Simulation summary

Task: estimate the r²SCAN+rVV10 result for TiSeF8 (P21/c, monoclinic).
Answer: enthalpy of formation -2.74 eV/atom

Task: estimate the HSE06 fit to orders, Monte Carlo result for Li6Mn2ON2S (Pc, monoclinic) (transition: Néel).
Answer: T_N (HSE06, fit to magnetic configurations) 771 K

Task: estimate the DFT-r2SCAN result for Ga3ZrO6 (Pnnm, orthorhombic).
Answer: ρ_calc 5.44 g/cm3, energy above the lowest-energy combination of other phases 174 meV atom⁻¹ and cohesive energy (E_coh) 5.47 eV/atom

Task: estimate the r²SCAN+rVV10 result for HfFe3Ag2As4 (Pm).
Answer: enthalpy of formation -0.25 eV/atom

Task: estimate the r²SCAN+rVV10 result for CuPtS2 (P6222).
Answer: enthalpy of formation -0.19 eV/atom

Q: What does DFT-r2SCAN give for Ba3RuO5 (P4/mmm, tetragonal) (remark: the magnetic order is undecided)?
A: The magnetic moment per atom is 0.23 Bohr magnetons per atom.

Q: What does DFT-r2SCAN give for beta-ZrMo2O8?
A: The enthalpy of formation is -2.54 eV/atom.

Task: estimate the r²SCAN+rVV10 result for Sb2SiS5 (Cc, monoclinic).
Answer: theoretical minimum direct energy gap 1.79 eV

Q: What does DFT-r2SCAN give for the ThZr2Fe9 (01-12) surface (R-3m, rhombohedral)?
A: The vacuum work function is 3.93 eV.

Q: What does DFT-PBEsol give for the Co2Pd3CuZn6 (11-20) surface (P-3m1, trigonal)?
A: The vacuum work function is 4.81 eV.

Task: estimate the DFT-HSE06 result for AgCO2F2 (P21/c, monoclinic).
Answer: theoretical band gap 2.79 eV

Q: What does r²SCAN+rVV10 give for ordered Sr0.5Ca1.5PbSnPo3Te (Fmmm, orthorhombic) (remark: without spin-orbit coupling)?
A: The theoretical band gap is 0.18 eV.

Task: estimate the r²SCAN+U+rVV10 result for NaNi3O6 (C2/m, monoclinic).
Answer: modulus of rigidity (G) 47 GPa

Q: What does DFT-r2SCAN give for Li2TaO3 (Pmc21, orthorhombic)?
A: The enthalpy of formation is -2.65 eV/atom.

Q: What does r²SCAN+U give for AgCuFeO2ClF (P4/nmm, tetragonal)?
A: The theoretical minimum direct energy gap is 1.34 eV.

Q: What does r²SCAN+rVV10 give for VSI (Pnma, orthorhombic)?
A: The theoretical band gap is 0.18 eV.